DFT results

crystal	symmetry	functional	result
LuAlO3	P63/mmc	r²SCAN	calculated least direct gap 4.57 eV
monoclinic Ta2BiLuO8	No. 5	HSE	calculated least direct gap 4.75 eV
tetragonal LiSiBO4	No. 82	GGA-PBE	calculated least direct gap 6.91 eV
LuY2O4Br	R-3m	HSE	calculated least direct gap 4.67 eV; density 6.34 g/cm³; energy above competing phases 118 meV/atom
orthorhombic K3CrO7C2	No. 65	r2SCAN+U	calculated least direct gap 2.32 eV
tetragonal AlScAs2	No. 122	r2SCANh	calculated least direct gap 2.32 eV; density 3.62 g/cm³; energy above competing phases 309 meV/atom
orthorhombic ZnCuBS3	No. 20	HSEsol	calculated least direct gap 3.31 eV; density 4.21 g/cm³; energy above competing phases 30 meV/atom
LiSrP	P63/mmc	r2SCANh	calculated least direct gap 2.34 eV; density 3.14 g/cm³; energy above competing phases -72 meV/atom
rhombohedral Cu3LiCs2F12	No. 166	r²SCAN	calculated least direct gap 1.00 eV
(PCl3)(BrCl)	Cm	r2SCAN+D4	calculated least direct gap 2.78 eV
orthorhombic Rb2SiAs2	No. 72	HSEsol	calculated least direct gap 2.12 eV; density 3.68 g/cm³
rhombohedral Co2RbCsO5	No. 146	r²SCAN	calculated least direct gap 1.26 eV